A nanosheet of monoclinic CuNb2Se6 (C2/m, No. 12) (2L) was studied in HSE06+D3(BJ), where its workfunction equals 5.21 eV. Within DFT-HSE06, the cubic TiV2Mo(110) surface (F-43m, No. 216) (d_slab = 4.3 Å) is found to have a workfunction of 4.41 eV. the monoclinic AgAuS2(010) surface (C2/m, No. 12) (d_slab = 7.2 Å) was studied in DFT (LDA), where its workfunction equals 4.69 eV. The (10-10) surface of RuZn2Si (P63/mmc) (10.3 Å film) was studied in DFT-PBEsol, where its workfunction equals 4.40 eV. the rhombohedral Mg4IrCu2(0001) surface (R-3m, No. 166) (d_slab = 7.0 Å) was studied in DFT (LDA), where its workfunction equals 3.46 eV. Within HSE12s, the tetragonal Sr3CaZn2(110) surface (P4/mmm, No. 123) (d_slab = 5.5 Å) is found to have a workfunction of 2.62 eV. Within rMS-RPBEl, the tetragonal LaOsGe3(100) surface (I4mm, No. 107) (d_slab = 4.4 Å) is found to have a workfunction of 3.95 eV. The (100) surface of Zr3SiN (Cmcm) (5.1 Å film) was studied in MGGAC, where its workfunction equals 3.38 eV. Within TM, a (100) surface slab of La2SnSe5 (thickness: approx. 12 Å, indexing: ordered cell, substitution: Te for outermost Se) (remark: doubtful) is found to have a workfunction of 5.19 eV. Within DFT-r2SCAN, the monoclinic Y3RhNi(010) surface (P21/m, No. 11) (d_slab = 3.9 Å) is found to have a workfunction of 2.80 eV. Within DFT-HSE06, the orthorhombic Mg2Y2Cu(010) surface (Ibam, No. 72) (d_slab = 13.5 Å) is found to have a workfunction of 2.92 eV. The (110) surface of Ag5Ga4 (I4/mmm) (14.0 Å film) was studied in AM05, where its workfunction equals 4.16 eV. The (010) surface of TiIr2 (Cmmm) (17.7 Å film) was studied in DFT-PBEsol, where its workfunction equals 5.09 eV. Within DFT-r2SCAN, the orthorhombic HfGa2(010) surface (Cmmm, No. 65) (d_slab = 12.7 Å) is found to have a workfunction of 3.95 eV. A nanosheet of monoclinic IrNiSe4 (C2/m, No. 12) (3L) was studied in HSE06+D3(BJ), where its workfunction equals 5.69 eV. the hexagonal ScTiIr(10-10) surface (P-62m, No. 189) (d_slab = 3.8 Å) was studied in DFT (LDA), where its workfunction equals 2.44 eV.